According to LAK on r2SCAN geometries, an In atom (bonded to 5 O at 2.00 to 2.28 Å) in a-InGaZnO4 obtained at a quenching rate of 3 K ps⁻¹ (defect-free, quenched sample 2) (remark: such values missed their lab check, which had only other elements; a learned potential made the glass) has a ¹¹⁵In nuclear quadrupole coupling constant (C_Q) of -331 MHz.